Simulation summary

GGA-PBEsol predicts that neutral La_Ni in La4NiGa3 [#25] (32 atoms per supercell, pure elements as reference) has a ΔEf of 1.07 eV.

HISS predicts that Ag_Mg in Mg2Pt6B [#225] (1 in every 8 substituted) has a DOS within ~0.4 eV of EF of 0.373 states/eV per atom.